{"formula": "Al(CH3)2(Cp)* ⟶ Al(CH3)2* + (Cp)* on Al/Ru-terminated RuAl (110)", "xc": "optB88-vdW//rev-vdW-DF2", "remark": "this method puts whole depositions too far uphill; an adsorbate's ring lies on the surface, and has nearly left its metal", "surface reaction energy ΔE, each adsorbate in its own cell [eV]": -0.19}
{"formula": "zinc-blende Si0.5Ge0.5", "sg": "F-43m", "case": "nearest-neighbor P_Si–V_Si pair, ordered alloy, total magnetic moment 1 μB for q = -2 and 0 μB for q = -3", "xc": "r²SCAN", "remark": "the same atoms are lower as another defect; one charge would lose its carrier to a band; such barriers missed their lab check, and real ones can be far lower", "Marcus electron-capture barrier, q = -2 [eV]": 0.10, "Marcus barrier for hole capture in charge state -3 [eV]": 1.65}
{"formula": "HF-mediated Sc–N bond scission in the ScN model cluster Sc(OH)2(H2O)-NHSc(OH)2(H2O) in water", "case": "3 additional explicit H₂O, etchant at 1 mol L⁻¹, path starting with binding of the new group at the metal center", "xc": "LC-ωPBE-D3(BJ)/SMD//B3LYP-D4", "remark": "this method missed its lab check; the metal has fewer neighbors than in many solids, so may react far more easily than its film; the metal may hold too few waters; ωB97M-V's barriers on metals are below measured ones; forms with a further bridge, which can be much lower, were left out", "Gibbs energy of activation at 25 °C taken as the largest increase from the reactants or any preceding minimum [kJ/mol]": 54.0, "log10 of the reaction rate per bond in 1/s from the Eyring equation at 25 °C with 1 M etchant": 3.3}
{"formula": "diamond cubic silicon", "case": "nearest-neighbor Au_Si–Ga_Si pair, charge +1, spin 1/2, about Cs symmetry, nucleus: Si with 3 Si at 2.34 to 2.36 Å and 1 Au at 2.42 Å, with the most spin", "xc": "DD-PBE0 on HSE06 geometries", "spin density integrated over the atom's Voronoi cell [electrons]": 0.193}